Computed values

Formula & Space group & Functional & Bandwidth of hyperbolic dispersion [eV] & avg. Im ε$_{inter}$ for λ from 800 to 2500 nm \\
\hline
NiPd$_2$Pt & C2/m & r²SCAN & 0.00 & 63 \\
Mg8Ag6Sn & R-3 & r²SCAN & 0.00 & 45 \\